According to hybrid DFT (HSE06), the point defect Ag$_{\mathrm{i}}$ in indium gallium zinc oxide (ZnInGaO$_{4}$) [R3m, rhombohedral] (remark: a lower state may be missing; less sure for a partly filled d or f shell; the host's gap may be too narrow; this method missed its lab check) has a (2+/1+) level relative to the valence band maximum of 0.63 eV and a (2+/1+) level's depth below the conduction band minimum of 2.41 eV.

At the CCSD(T)//ωB97X-D3(BJ) level, the gas-phase ion-pair formation e⁻ + GeCl2(OH) → GeCl(OH)⁺ + Cl⁻ + e⁻ (remark: not checked against measurements) shows a thermochemical threshold E$_{th}$(0 K) of 8.28 eV.

According to HISS, a Ga dangling bond (backed by three N) with added O near the interface of SiO2 on the polar faces of GaN (depth 0.6 Å in the GaN, Ga-polar (0001) face against SiO$_{2}$, interface 1) (remark: one site in one model; a metastable level in HSE06; a lower structure may be missing; the passivant also bonds to other atoms; the same calculation in HSE06 missed its lab check) has a defect transition level (0/-1) above E$_{V}$ of GaN of 1.37 eV.

According to PBE0-D3(BJ) on r2SCAN+rVV10 geometries, the reaction Si-N + H2O → Si-OH + H-N of one molecule with one Si-N bond in hydrogenated amorphous silicon carbonitride (SiCN:H) with 21% H (modelled as Si46N32C26H28) (at one 1.81 Å bond picked as typical, with the attacked Si bonded to 3 N and 1 C, and the leaving N to 3 Si at angles of 113° and 121° to the bond) (remark: the glass is a bond-switching model; this glass's gap and easiest reactions may be those of defects; the highest of 2 saddles) has a theoretical supercell bandgap at the Γ point in the transition state of 4.64 eV.